Computed values

- the reaction hfac* + N2H4* → Hhfac* + NH2NH* on Rh(100), Hhfac: hexafluoroacetylacetone (enol), hfac: hexafluoroacetylacetonate: rev-vdW-DF2 N-H distance in the transition state (breaking bond) 1.39 Å, O-H distance in the transition state (forming bond) 1.15 Å, magnitude of the transition state's imaginary frequency (rigid slab) 590 cm-1, net Bader charge on the adsorbate in the transition state -0.97 e, zero-point correction to the forward barrier -0.12 eV
- decomposition of NH₂* to NH* and H* on the Sc/Si-terminated (010) surface of ScSi indexed with c < a < b: rev-vdW-DF2 N-H distance in the transition state (breaking bond) 1.66 Å, magnitude of the transition state's imaginary frequency (rigid slab) 1175 cm-1, net Bader charge on the adsorbate in the transition state -1.32 e, zero-point correction to the forward barrier -0.23 eV